First-principles data

[GGA-PBEsol] InNa4S8ScY2 (C2/m, monoclinic), in the Na4Y2ScInSe8 lattice: hole effective mass (harmonic mean over directions) = 0.530 m₀
[r²SCAN] BiCu2LaO2Se2 (P4mm, tetragonal) (remark: doubtful): hole effective mass (harmonic mean over directions) = 1.042 m₀
[r²SCAN+D3(BJ)] C38H40Cl6N6O2S2 (P-1), at 1 GPa: hole effective mass (harmonic mean over directions) = 0.851 m₀
[r²SCAN] KNaZn3O4 (Cm), +0.75% biaxial strain in the (001) plane (remark: doubtful): hole effective mass (harmonic mean over directions) = 1.299 m₀
[r²SCAN] GaInMgS4 (R3m, rhombohedral): hole effective mass (harmonic mean over directions) = 1.198 m₀, VRH shear modulus G = 18.31 GPa, E_VRH = 50.73 GPa, elastic stiffness coefficient c11 = 97.64 GPa, elastic stiffness coefficient c12 = 65.57 GPa
[r²SCAN] Pb5SnS3Te3 (P3m1), +2.4% uniaxial strain along [0001]: hole effective mass (harmonic mean over directions) = 0.320 m₀, E_strained − E_unstrained = 1.788 meV per atom, stress along the uniaxial loading direction (positive for tension) = 0.808 GPa
[GGA-PBEsol] CdMg4O5 (I4/mmm, tetragonal): hole effective mass (harmonic mean over directions) = 0.628 m₀
[r²SCAN+rVV10] C10H6Ga2F4N4 (C2/m, monoclinic), +3% [001] uniaxial strain, lateral dimensions fixed (remark: doubtful): hole effective mass (harmonic mean over directions) = 3.078 m₀
[MN12-SX] As2SSe2 (C2/m, monoclinic), under 2 GPa pressure (remark: doubtful): hole effective mass (harmonic mean over directions) = 0.452 m₀
[r²SCAN] O6Pb2TiZr (P4/mmm, tetragonal): hole effective mass (harmonic mean over directions) = 0.473 m₀, median ħω of optical transitions = 6.102 eV
[AM05] InGaAl2P4 (R3m): hole effective mass (harmonic mean over directions) = 0.297 m₀
[mBEEF] AgAlGeSe4 (I-4): hole effective mass (harmonic mean over directions) = 1.273 m₀
[LDA] Bi2InS4I (C2/m) (remark: doubtful): hole effective mass (harmonic mean over directions) = 0.688 m₀
[LDA] NbRb3Se3Te (Cc, monoclinic): hole effective mass (harmonic mean over directions) = 1.934 m₀
[r²SCAN+D4] C4H3As3 (Pc) (remark: doubtful): hole effective mass (harmonic mean over directions) = 2.962 m₀
[LDA] C9H3Cl2NO2S (C2/c, monoclinic), under 1.5 GPa pressure (remark: doubtful): hole effective mass (harmonic mean over directions) = 5.975 m₀
[WC] BaNaP (F-43m, cubic) (remark: doubtful): hole effective mass (harmonic mean over directions) = 1.385 m₀
[r²SCAN] AsB2Sb (P-4m2, tetragonal): hole effective mass (harmonic mean over directions) = 0.222 m₀, VRH shear modulus G = 108.0 GPa, E_VRH = 249.2 GPa, elastic stiffness coefficient c11 = 274.2 GPa, elastic stiffness coefficient c12 = 21.23 GPa
[GGA-PBEsol] Li2Rb2S4Zr (C2, monoclinic) (remark: doubtful): hole effective mass (harmonic mean over directions) = 1.700 m₀
[PBEsol+D3(BJ)] C10H12N2 (P21/c, monoclinic): hole effective mass (harmonic mean over directions) = 2.286 m₀
[LDA] C6H5ClN2 (P-1, triclinic) (remark: doubtful): hole effective mass (harmonic mean over directions) = 3.905 m₀
[r²SCAN] tetragonal scheelite BiO4V: hole effective mass (harmonic mean over directions) = 1.175 m₀
[r²SCAN+SOC] MgO6Ta2 (P42/mnm, tetragonal), +1.5% uniaxial strain parallel to [110]: hole effective mass (harmonic mean over directions) = 2.069 m₀, E_strained − E_unstrained = 2.911 meV per atom, stress along the uniaxial loading direction (positive for tension) = 5.401 GPa
[vdW-DF-cx] Li2NaS6Y3 (C2/m, monoclinic): hole effective mass (harmonic mean over directions) = 0.895 m₀
[GGA-PBEsol] Sc2Ge2S7 (C2/m): hole effective mass (harmonic mean over directions) = 0.454 m₀
[GGA-PBEsol] AgAlS2 (R-3m): hole effective mass (harmonic mean over directions) = 0.636 m₀
[mBJ] BiNaO6Pb2 (C2/m, monoclinic): hole effective mass (harmonic mean over directions) = 2.283 m₀
[r²SCAN] ilmenite-type ZnTiO3 (R-3), +0.5% uniaxial strain along [0001]: hole effective mass (harmonic mean over directions) = 1.433 m₀, E_strained − E_unstrained = 0.150 meV per atom, stress along the uniaxial loading direction (positive for tension) = 1.113 GPa
[r²SCAN+rVV10] C2H12F6N6Ti (C2/m, monoclinic), +2.4% equibiaxial strain in (001), other strain components zero (remark: doubtful): hole effective mass (harmonic mean over directions) = 2.314 m₀
[rVV10] C4H4N6S2 (C2/c, monoclinic), under 2 GPa pressure (remark: doubtful): hole effective mass (harmonic mean over directions) = 2.270 m₀
[rev-vdW-DF2] ClRhTe (C2/m, monoclinic), shear strain of +2.4% between the [001] and [010] directions: hole effective mass (harmonic mean over directions) = 1.013 m₀, E_strained − E_unstrained = 1.269 meV per atom, tangential stress = 0.736 GPa
[r²SCAN] AgGaMgSe3 (Cm, monoclinic): hole effective mass (harmonic mean over directions) = 0.862 m₀, VRH shear modulus G = 16.20 GPa, E_VRH = 44.17 GPa, polycrystalline Poisson's ratio ν (Hill average) = 0.363, longitudinal acoustic velocity (polycrystalline average) = 3.966 km/s